amorphous In-Ga-O with In:Ga = 1:2, H atom (of a hydroxyl; nearest O at 1.013 and 1.65 Å; its O has Ga at 1.85 Å (which has 4 O), In at 2.35 Å (6 O), In at 2.49 Å (6 O)) at interstitial H (charge +1; as a hydroxyl; nearest metals Ga at 2.4 Å, In at 2.8 Å, Ga at 2.8 Å, In at 3.0 Å and Ga at 3.1 Å) | r2SCAN (remark: such values missed their lab check, which had only other elements; a learned potential made the glass) | quadrupole coupling C_Q of ²H: 0.169 MHz | field-gradient asymmetry η: 0.05
amorphous In-Ga-O with In:Ga = 2:1, O atom (bonded to 2 In and 1 Ga; 3.27 Å from the defect) (the higher in shift of 2 such) at an O vacancy holding one H (charge -1; as H on metal; the missing O was bonded to 1 In and 2 Ga; nearest metals In at 1.7 Å, Ga at 1.9 Å, Ga at 2.4 Å, In at 3.2 Å and Ga at 3.4 Å) | r2SCAN (remark: not checked against measurements; a learned potential made the glass; it may ionize in a larger cell; metals trap two of the electrons, and in HSE06 such forms are almost never as stable as charge +1; without the cell's charged background, about 0.2 eV higher per unit of positive charge; with the core hole its sign may differ) | initial-state O 1s binding-energy shift (relative to its element's mean in the defect-free film): -0.10 eV | initial-state O 1s binding-energy shift (relative to the same atom without the defect): -0.28 eV
hexagonal La2O3 in P-3m1, F on O's site next to Sr on La's site, charge +1, spin 1/2, on the O site with 6 La at a mean 2.73 Å, about C1 symmetry, nucleus: Sr with 6 O at 2.38 to 2.83 Å and 1 F at 2.82 Å, part of the defect, 2.83 Å from the atom with the most spin | r2SCAN on HSE06 geometries (remark: a lower, rearranged state exists; the isotropic part lacks core polarization) | isotropic ⁸⁷Sr hyperfine coupling a: 5.05 MHz | axial ⁸⁷Sr hyperfine coupling b (A∥ = a + 2b): -0.60 MHz
C-type Y$_2$O$_3$, Sc substitutional on Y, charge +1, spin 1/2, on the Y site with 6 O at a mean 2.28 Å, about C1 symmetry, nucleus: Y with 6 O at 2.16 to 2.64 Å, 2.64 Å from the atom with the most spin | DD-PBE0 on HSE06 geometries (remark: the isotropic part lacks core polarization) | isotropic ⁸⁹Y hyperfine coupling a: 8.82 MHz | axial ⁸⁹Y hyperfine coupling b (A∥ = a + 2b): -1.81 MHz
bare Si(100), with buckled dimers (p(2×2)), reaction Ti(NMe2)4 → Ti(NMe2)3* + NMe2* (dissociative adsorption), 1.18 nm² cell | r2SCAN+rVV10 | zero-point correction to the adsorption energy before reaction: 0.02 eV
clean m-HfO$_2$(001), Hf atom (bonded to 4 N, and to 2 O of the surface) of intact adsorbed Hf(NMe2)4, at a coverage of 0.95/nm² | PBEsol ΔSCF on r2SCAN+rVV10 geometries (remark: its lab check passed, but had no case like this; the surface is metastable, as it has a lower form; partly dissociated, with a bond stretched by over 18%; includes a rearrangement of the slab; its calibration, in a metal, may not carry over; less sure for a transition metal in a compound) | core-level Hf 4f7/2 binding energy (from the vacuum level of the adsorbate-free surface, calibrated to one measured line): 20.76 eV
layered hexagonal (held flat) AlN with Be on 16.7% of the cation sites and Si on 16.7% of the cation sites, stress-free, one quasi-random Al32Be8Si8N48 cell | HSE06 on r2SCAN+rVV10 geometries (remark: this method missed its lab check) | calculated band gap (counting any defect levels): 4.16 eV
Ga$_2$O$_3$ with an amorphous structure, O atom (bonded to 3 Ga at 1.90 to 1.95 Å), quenched sample no. 8, free of defects | LAK on r2SCAN geometries (remark: such values missed their lab check; a learned potential made the glass) | quadrupole coupling C_Q of ¹⁷O: 5.80 MHz
clean GaN(10$\bar{1}$0) slab, surface N atom (bonded to 3 Ga, and to In of the adsorbate; level with the adsorbate-free surface's top heavy atom) beside intact adsorbed InMe3, at a coverage of 1.01/nm² | r2SCAN+rVV10 (remark: at best metastable, as a reacted form is lower) | shortest bond length N-Ga: 1.85 Å | longest bond length N-Ga: 1.93 Å | bond length N-In (to the adsorbate): 2.32 Å
reaction Cu(hfac)(cod)* → Cu(cyclo[CH2CH2CHCHCH2CHCHCH])(hfac)* + H* on Al-terminated θ-CuAl2(001) precovered with 13.7 H per nm², 1.83 nm² cell, cod: 1,5-cyclooctadiene, hfac: hexafluoroacetylacetonate | harmonic transition-state theory on optB88-vdW//rev-vdW-DF2 (remark: the same calculation in rev-vdW-DF2 missed its lab check on clean surfaces' barriers; the surface itself rearranges; the layer rearranges into a higher form than its reference, and a lower one may exist; an adsorbed state may be short-lived; it may split as it lands; may include a further rebuilding of the surface; may be too fast, as any rise to the separated fragments isn't counted) | log10 of the forward rate constant in s⁻¹ (200 °C): -5.3 | log10 of the forward rate constant in s⁻¹ (300 °C): -2.1 | log10 of the forward rate constant in s⁻¹ (400 °C): 0.2
cubic Dy$_2$O$_3$, Br substitutional on O | HSE06 (remark: a lower state may be missing; this method missed its lab check on levels) | emission width at 300 K (hole capture at charge 0): 0.62 eV
3-atom Sb cluster on hydroxylated α-Al$_2$O$_3$(0001), with 15.3 bridging OH per nm², prior to any reaction with the substrate | rev-vdW-DF2 (remark: the same calculation in r2SCAN+rVV10 missed its lab check; the flat form isn't level) | energy of the heaped or upright form less the flat-lying form: 0.49 eV
(101) surface of α-cristobalite SiO$_2$ with 4.9 Q³ silanols/nm², band of the O-H stretch of hydrogen-bonded OH bonded to Hf and Si (one mode per cell) at the reacting site before the step O-HfI3* + H2O → O-HfI2(OH)* + HI (earlier: HfI4 binds at O-H and loses I as HI), 1.6 nm² surface cell | rev-vdW-DF2 | mean length of the stretching bonds: 0.992 Å
MgZnO2 (Pmc21) with Al on 12.5% of the Zn sites (2.6×10²¹ cm⁻³), ordered alloy, periodic array of neutral dopants, at the undoped r2SCAN lattice, no spin-orbit coupling | r2SCAN (remark: the same calculation in HSE06 missed its lab check) | calculated change in the band gap (undoped host with as many electrons in jellium): -0.062 eV | rise of the absorption edge (undoped host with as many electrons in jellium): 1.539 eV | optical effective mass (undoped host with as many electrons in jellium): 0.599 m_e | unscreened plasma energy (undoped host with as many electrons in jellium): 2.47 eV
COOH coadsorbed with EtCp on Rh(111) (EtCp preadsorbed at 1.9 nm⁻²), supercell area of 1.57 nm² | RPBE//rev-vdW-DF2 (remark: the same calculation in rev-vdW-DF2 missed its lab check on clean surfaces) | formation energy (against H2O(g), CH4(g) and H2(g)): 2.04 eV
InP (F-43m) with N on 1.56% of the P sites (3.1×10²⁰ cm⁻³), periodic array of neutral dopants, at the undoped r2SCAN+rVV10 lattice, no spin-orbit coupling | r2SCAN (remark: not checked against measurements) | calculated band gap of the undoped host: 1.083 eV | calculated gap between the doped cell's filled and empty bands (at the sampled k-points): 0.814 eV